Calculations on a sheet of Mo2Te3Se with DFT (PBE) (remark: doubtful: it includes the strain energy of another functional's geometry) yield an E_mix (reference: MoTe2 and MoSe2 sheets of the same type) of -19.00 meV per atom.
With Stillinger-Weber (force field), we obtain for an ultrathin sheet of Mo3 Se4 Te2 (remark: doubtful: the cell and its end members may not have kept one structure) an E_mix (reference: MoTe2 and MoSe2 sheets of the same type) of 15.97 meV per atom.